Compound	Space group	measured	Theory	Result
TeSe₄	Cc	-	r2SCAN	optical permittivity ε_opt 10.33
zinc-blende GaAs	F-43m	electronic permittivity 10.9 (cubic)	HSEsol	optical permittivity ε_opt 10.84; lowest optical phonon frequency ω_opt(Γ) 275 1/cm; highest optical phonon frequency for q → 0 including the nonanalytic term 297 1/cm
CuAlSiAs₂S	C222₁	-	r²SCANh	optical permittivity ε_opt 8.68; lowest optical phonon frequency ω_opt(Γ) 73 1/cm; highest optical phonon frequency for q → 0 including the nonanalytic term 457 1/cm
NbSb₃O₇	P1̄	-	r²SCANh	optical permittivity ε_opt 5.20; lowest optical phonon frequency ω_opt(Γ) -121 1/cm; highest optical phonon frequency for q → 0 including the nonanalytic term 872 1/cm
Na2NiTiO4	P2/m	-	HSE06, on the structure from r²SCAN	optical permittivity ε_opt 3.92
LiCaPO4	P63	-	r2SCAN	optical permittivity ε_opt 2.67; lowest optical phonon frequency ω_opt(Γ) 61 1/cm; highest optical phonon frequency for q → 0 including the nonanalytic term 1142 1/cm; mean polar phonon frequency 122 1/cm
GaAlTiO₅	Amm2	-	r2SCAN	optical permittivity ε_opt 4.12; lowest optical phonon frequency ω_opt(Γ) 125 1/cm; highest optical phonon frequency for q → 0 including the nonanalytic term 912 1/cm; lowest polar phonon frequency 125 1/cm; birefringence in the static limit 2.63
MgGa(CN₂)₂(OH)	P1	-	r²SCANh	optical permittivity ε_opt 3.37; lowest optical phonon frequency ω_opt(Γ) 133 1/cm; highest optical phonon frequency for q → 0 including the nonanalytic term 3781 1/cm
SiO₂ (silica)	Pm	SiO2 (amorphous): electronic permittivity 2.15 (high-frequency dielectric constant)	r2SCAN	optical permittivity ε_opt 2.14; lowest optical phonon frequency ω_opt(Γ) 31 1/cm; highest optical phonon frequency for q → 0 including the nonanalytic term 1273 1/cm; mean polar phonon frequency 549 1/cm
BaTi₂SnO₆	R3m	-	r²SCANh	optical permittivity ε_opt 5.66; lowest optical phonon frequency ω_opt(Γ) 64 1/cm; highest optical phonon frequency for q → 0 including the nonanalytic term 827 1/cm
Rb₂Sn₄TeCl₈	I4/m	-	HSEsol	optical permittivity ε_opt 3.91; lowest optical phonon frequency ω_opt(Γ) 14 1/cm; highest optical phonon frequency for q → 0 including the nonanalytic term 271 1/cm
CaCrP2O7	P21/c	-	PBEsol+U	optical permittivity ε_opt 3.00; lowest optic-mode frequency ω_opt,min 54 1/cm; highest optical phonon frequency for q → 0 including the nonanalytic term 1243 1/cm; dielectric factor 1/ε∞ − 1/ε0 in the Fröhlich coupling 0.209
Ba₂ScPaO₆	C2/m	-	LDA	optical permittivity ε_opt 4.74; lowest optical phonon frequency ω_opt(Γ) 50 1/cm; highest optical phonon frequency for q → 0 including the nonanalytic term 763 1/cm; mean polar phonon frequency 157 1/cm
ZnBeGe₂N₄	I4̄	-	r2SCAN	optical permittivity ε_opt 5.29; lowest optical phonon frequency ω_opt(Γ) 202 1/cm; highest optical phonon frequency for q → 0 including the nonanalytic term 863 1/cm; mean polar phonon frequency 553 1/cm
YAl₃N₄	P6₃mc	-	r2SCAN	optical permittivity ε_opt 4.90; lowest optical phonon frequency ω_opt(Γ) 135 1/cm; highest optical phonon frequency for q → 0 including the nonanalytic term 838 1/cm; mean polar phonon frequency 437 1/cm
La₂YTa₂SbO₁₂	C2/c	-	HSEsol	optical permittivity ε_opt 4.07; lowest optical phonon frequency ω_opt(Γ) 84 1/cm; highest optical phonon frequency for q → 0 including the nonanalytic term 838 1/cm; birefringence in the static limit 1.31; lowest polar phonon frequency 111 1/cm